{"formula": "Ni5CuGe2", "sg": "No. 55", "xc": "HSE12", "mean density of states in a window of roughly ±0.4 eV centred on EF [states/eV per atom]": 0.279}
{"formula": "Ti3TaIn2", "sg": "No. 123", "case": "(110) surface plane, slab thickness = 9.3 Å", "xc": "r²SCAN", "surface energy γ [J/m2]": 1.8}
{"formula": "W2MoCo3", "sg": "Pmm2", "case": "(110) surface, 4.3 Å film", "xc": "PET-OMat-S (machine-learned potential)", "remark": "doubtful", "surface energy γ [J/m2]": 2.4}
{"formula": "anti-ReO3 tricopper nitride", "case": "Cu-site Ga (GaCu), site fraction 1/24", "xc": "PET-OMAD-S (machine-learned potential)", "substitution energy [eV]": 0.0}
{"formula": "Mo5CuAl2", "sg": "P-4m2", "case": "neutral Al vacancy, 32-atom cell, from the pure elements", "xc": "r²SCAN", "formation energy [eV]": 3.4}
{"formula": "Hf2FePdCu2Al2", "sg": "No. 25", "case": "neutral vacant Al site (VAl), vs. pure elements, 32 atoms/cell", "xc": "r²SCAN", "formation energy [eV]": 3.5}
{"formula": "AcOH", "sg": "R-3m", "case": "(10-10) surface, 6.0 Å film", "xc": "BEEF-vdW", "remark": "doubtful: it includes the strain energy of another functional's geometry", "surface energy γ [J/m2]": 1.1}
{"formula": "Pb3SeTe2", "sg": "C2/c", "case": "(010) surface, 20.2 Å film", "xc": "HISS", "theoretical lowest direct band-gap energy E_dir [eV]": 1.040}